Calculated properties

r²SCAN+rVV10 with HSE06 band edges gives Ag_Cd in AgCd2GaSe4 in I-42m, no. 121 (Δμ at the growth limit of lowest defect ΔH_f) a formation energy with Fermi level at valence band top (charge 0) of 0.60 eV and a formation energy with Fermi level at valence band top (charge -1) of 1.11 eV.
r²SCAN+rVV10 with HSE06 band edges predicts that Si_Ga in AgGaTeSe in Cc, no. 9 (remark: further charges may be stable) has a transition level above valence band (+1/-1) of 1.19 eV and a transition level below conduction band (+1/-1) of 0.10 eV.
r2SCAN gives the (10-11) surface of Ca10(PO4)6Te in P-3 (ending in O (out of CaO2) over Ca (out of CaO), O (out of CaO), O, PO, CaO (out of CaO2) and PO2, from the bulk band edges) an ionization potential of 5.5 eV.
HSE06 gives H_i in SrCa2BiN in P4/mmm, no. 123 a transition level above valence band (+1/0) of 0.83 eV and a transition level below conduction band (+1/0) of 0.00 eV.